DFT results

Formula	Space group	Theory	Result
SnBiKCl6	P4_2nm	r2SCAN+rVV10	nearest neighbours (Bi–Cl) 2.71 Å; nearest neighbours (Sn–Cl) 2.81 Å; nearest neighbours (K–Cl) 3.01 Å
Ca2Y3S6	C2/m	DFT (r2SCAN)	nearest neighbours (Y–S) 2.73 Å; nearest neighbours (Ca–S) 2.83 Å
IrPtZnO6	P-31c	DFT (r2SCAN)	nearest neighbours (Ir–O) 1.94 Å; nearest neighbours (Pt–O) 2.00 Å; nearest neighbours (Zn–O) 2.12 Å
C3H12Li2N6O7S	C2/c	r2SCAN+rVV10	nearest neighbours (N–H) 1.01 Å; nearest neighbours (C–O) 1.25 Å; nearest neighbours (O–S) 1.48 Å; nearest neighbours (Li–O) 1.88 Å